First-principles data

* In5Cl9(10-11)/HfGeO4(112) interface: r2SCAN+rVV10 work of separation 0.713 J/m², minimum atom–atom distance between film and substrate 2.08 Å, interface dipole barrier -0.432 eV